a-InGaZnO₄ (cooling rate 3 K/ps), Zn atom (neighbours O at 1.85, 1.91 and 2.00 Å; nearest metal Ga at 2.87 Å; 1.99 Å from the defect) at an O vacancy (charge +1; the missing O was bonded to 2 In, 1 Ga and 1 Zn; nearest metals Ga at 1.6 Å, Zn at 2.0 Å, In at 2.1 Å, In at 2.5 Å and Zn at 3.3 Å) / r2SCAN meta-GGA (remark: not checked against measurements; a learned potential made the glass; the isotropic part lacks core polarization; this form is never the stable one in HSE06) / ⁶⁷Zn Fermi contact coupling constant: 40.1 MHz / smallest-magnitude principal component of the zinc-67 hyperfine interaction: 29.4 MHz / intermediate-magnitude principal component of the zinc-67 hyperfine interaction: 35.9 MHz / ⁶⁷Zn hyperfine tensor eigenvalue of greatest magnitude: 55.0 MHz
non-crystalline Ga-Zn oxide of metal composition Ga:Zn = 1:5, Zn atom (neighbours O at 1.95, 1.96, 1.98 and 2.12 Å; nearest metal Zn at 2.75 Å; 2.27 Å from the defect) at an O vacancy (charge +1; the missing O was bonded to 1 Ga and 3 Zn; nearest metals Ga at 1.8 Å, Zn at 2.3 Å, Zn at 2.3 Å, Zn at 2.4 Å and Zn at 3.5 Å) / r2SCAN meta-GGA (remark: not checked against measurements; a learned potential made the glass; the isotropic part lacks core polarization; this form is never the stable one in HSE06) / ⁶⁷Zn Fermi contact coupling constant: -3.0 MHz / smallest-magnitude principal component of the zinc-67 hyperfine interaction: -0.1 MHz / intermediate-magnitude principal component of the zinc-67 hyperfine interaction: -3.7 MHz / ⁶⁷Zn hyperfine tensor eigenvalue of greatest magnitude: -5.1 MHz